Simulation summary

## a-Si₀.₅₉B₀.₃₂Al₀.₀₉OxNy (N/(N+O) = 0.06)
r2SCAN results
remark: a learned potential made the glass
low-frequency dielectric constant: 4.056

## amorphous Ga30As21Se49
r2SCAN results
remark: a learned potential made the glass
low-frequency dielectric constant: 11.307

## amorphous Ta61Hf39 oxide
r2SCAN results
remark: a learned potential made the glass
low-frequency dielectric constant: 16.790

## a-Ge₃₄S₆₆
r2SCAN results
remark: a learned potential made the glass
low-frequency dielectric constant: 7.153

## amorphous yttrium zirconium tantalum oxide (Zr/(Y+Zr+Ta) = 0.36, Ta/(Y+Zr+Ta) = 0.2)
r2SCAN results
remark: a learned potential made the glass
low-frequency dielectric constant: 22.459

## a-Hf₀.₄Ta₀.₃Zr₀.₃O₂.₁₅
r2SCAN results
remark: a learned potential made the glass
low-frequency dielectric constant: 20.840

## a-La₀.₃Zr₀.₂₉Al₀.₂₄Hf₀.₁₇O₁.₇₃
r2SCAN results
remark: a learned potential made the glass
low-frequency dielectric constant: 20.166

## a-Si₀.₆Mg₀.₄OxNy (N/(N+O) = 0.51)
r2SCAN results
remark: a learned potential made the glass
low-frequency dielectric constant: 9.085